Compound  Space group  Case  Theory  Remark  Result
Al₂Cu  I4/mcm, #140  freestanding 1.84-nm-thick (110)-oriented thin film, 17 atomic planes, both surfaces truncated at the Al plane 1.35 Å above the next Al plane, ordered array of 4.9 F adatoms per nm² on the upper surface, current in the [1-1-1] direction at 300 K  RPBE on rescaled r²SCAN geometries  not checked against measurements  ballistic Landauer conductance per unit width at μ − E_F = -0.2 eV 15.9 G₀/nm; ballistic Landauer conductance per unit width at μ − E_F = -0.1 eV 15.2 G₀/nm; ballistic Landauer conductance per unit width at μ − E_F = +0.1 eV 15.7 G₀/nm; ballistic Landauer conductance per unit width at μ − E_F = +0.2 eV 14.9 G₀/nm
Ru  P63/mmc  free-standing 1.07 nm thick (0001) film, 5 atomic layers, with 7.9 H atoms/nm² adsorbed in an ordered layer on the top face, 300 K, current along [1-100]  PBEsol on rescaled r²SCAN geometries  not checked against measurements  ballistic-limit G/W 22.6 G₀/nm; ballistic conductance per unit cross-sectional area 1.65 ×10¹⁵ S/m²; ballistic conductance per unit area relative to bulk 1.16; (σ/τ)/(σ/τ)_bulk at equal constant τ 0.854; ballistic conductance ratio G/G_clean (same crystallographic direction) 0.925